Simulation summary

crystal	space group	method	net spin moment [μB/atom]
NaTlCl2	R-3m	r2SCAN+rVV10	0.00
Ca2LaGeN	P4/mbm	r2SCAN meta-GGA	0.00